{"compound": "Cu2ScInO4", "space_group": "P2/m", "system": "element: In", "method": "r2SCAN", "average In 3d5/2 screening shift [eV]": 1.53}
{"compound": "In3Al3SiS8", "space_group": "P222", "system": "element: In", "method": "r2SCAN", "average In 3d5/2 screening shift [eV]": 0.93}